Calculated properties

compound & symmetry & measured & functional & remark & formation energy per atom [eV/atom] \\
\hline
Cr3C2 (chrome carbide) & Pnma, no. 62 & formation enthalpy -21.01 kcal/mol (orthorhombic) & revPBE+D3 & - & -0.17 \\
NaSc(SeO3)2 & Pnma, no. 62 & - & r2SCAN+rVV10 & - & -1.91 \\
MnI2 (manganese(II) iodide) & P-3m1, no. 164 & formation enthalpy -58 kcal/mol (298 K) & r2SCAN+rVV10, corrected for spin-orbit coupling & - & -0.80 \\
SnNb2O6 (tin niobate) & C2/c, no. 15 & - & HSE06+D3 & - & -2.41 \\
Cs2W3O9(TeO3) & P63 & - & HSE06+D3 & - & -2.00 \\
MoI2 (molybdenum diiodide) & Cmce, no. 64 & formation enthalpy -105 kJ/mol & HSEsol & - & -0.51 \\
L21-Ni2TiAl & - & - & BEEF-vdW, with its ensemble's spread & - & -0.62 \\
Fe2Mo3O8 & P63mc & - & r2SCAN+D3 & D3 may have made this false & -1.90 \\